Calculated properties

With r2SCAN meta-GGA, we obtain for tetragonal ThOTe in P4/nmm a CBM effective mass of 0.49 m0.

Calculations on orthorhombic ordered Sr0.75Ca0.25Po in Cmmm with r2SCAN+rVV10 yield a CBM effective mass of 0.36 m0.

Calculations on orthorhombic Al2Sr5As6 in Pbam with r2SCAN+rVV10 yield a CBM effective mass of 0.37 m0.

Calculations on orthorhombic CdNa2Te2 in Ibam with r2SCAN+rVV10 yield a CBM effective mass of 0.21 m0.

With r2SCAN+rVV10, we obtain for rhombohedral Pb9Cl2O8F16 in R-3 a CBM effective mass of 3.10 m0.

With r2SCAN meta-GGA, we obtain for Eu(BF4)2 in C2/m a CBM effective mass of 0.99 m0.

Calculations on Rb2PbBr3Cl in Immm with r2SCAN+rVV10 yield a CBM effective mass of 0.26 m0.

Calculations on TlNpBr6 in R-3 with r2SCAN+rVV10 yield a CBM effective mass of 2.50 m0.

Calculations on rhombohedral GaYSe2 in R-3m with r2SCAN+rVV10 yield a CBM effective mass of 0.56 m0.

Calculations on monoclinic PmSeCl in P2_1/m with r2SCAN+rVV10 yield a CBM effective mass of 1.20 m0.

With r2SCAN meta-GGA, we obtain for monoclinic In10Pb6S21 in C2/m a CBM effective mass of 0.64 m0.

Calculations on monoclinic Sr2B5O10H in P2_1/c with r2SCAN meta-GGA yield a CBM effective mass of 0.72 m0.

With r2SCAN meta-GGA, we obtain for ScB12H12 in C2/c a CBM effective mass of 3.00 m0.

Calculations on Fe2SiO4 in Pnma with r2SCAN+U yield a CBM effective mass of 2.20 m0.

With r2SCAN+rVV10, we obtain for cubic KPCl6 in F-43m a CBM effective mass of 0.55 m0.

Calculations on tetragonal In5AgTe4Se4 in P-42m with r2SCAN+rVV10 yield a CBM effective mass of 0.12 m0.